r²SCAN predicts that Ni7Cu5 (space group Pmm2) has a calculated density of 9.30 g/cm³, an energy relative to competing phases of 39 meV atom⁻¹, an E_coh per atom of 4.28 eV atom⁻¹ and a total DOS at the Fermi energy of 0.81 per eV per atom. r2SCAN+rVV10 gives Y₂AuTe (space group Cmcm) a calculated density of 7.90 g/cm³, an energy relative to competing phases of 25 meV atom⁻¹, an E_coh per atom of 5.00 eV atom⁻¹ and a total DOS at the Fermi energy of 0.48 per eV per atom. r²SCAN predicts that SrCa₂Zn₄ (space group Immm) has a calculated density of 3.96 g/cm³, an energy relative to competing phases of 28 meV atom⁻¹, an E_coh per atom of 1.94 eV atom⁻¹ and a total DOS at the Fermi energy of 0.84 per eV per atom. r²SCAN predicts that V6GaC4 (space group Cmcm) has a calculated density of 6.16 g/cm³, an energy relative to competing phases of 50 meV atom⁻¹, an E_coh per atom of 6.15 eV atom⁻¹ and a total DOS at the Fermi energy of 0.51 per eV per atom. r²SCAN gives Cu₂ZrIn (space group Fm3̄m) a calculated density of 8.49 g/cm³, an energy relative to competing phases of -27 meV atom⁻¹, an E_coh per atom of 4.25 eV atom⁻¹ and a total DOS at the Fermi energy of 0.32 per eV per atom. r2SCAN+rVV10 gives Mg₂In₂Te₅ (space group P3̄m1) a calculated density of 5.24 g/cm³, an energy relative to competing phases of 20 meV atom⁻¹ and an E_coh per atom of 3.06 eV atom⁻¹. r2SCAN+U gives MnTi2S6 (space group P-3m1) a calculated density of 3.10 g/cm³ and an energy relative to competing phases of 58 meV atom⁻¹. r²SCAN gives BaSb₂ (space group P2₁/m) a calculated density of 5.82 g/cm³, an energy relative to competing phases of -2 meV atom⁻¹, an E_coh per atom of 3.27 eV atom⁻¹ and a total DOS at the Fermi energy of 0.07 per eV per atom.